DFT results

compound, theory, distance between the Al and N atoms of the reacting bond in the first reactant [Å], Mayer bond order of the reacting Al-N bond in the first reactant, Hirshfeld stockholder charge of the first reactant's aluminum atom [e], H–Si interatomic distance for the bond undergoing reaction in the second reactant [Å], Mayer bond index for the H-Si bond that reacts in the second reactant
gas-phase silylation reaction Al(N(CH3)2)3 + SiH4 → Al(N(CH3)2)2(SiH3) + HN(CH3)2, ωB97X-D3(BJ), 1.78, 1.11, 0.58, 1.48, 0.96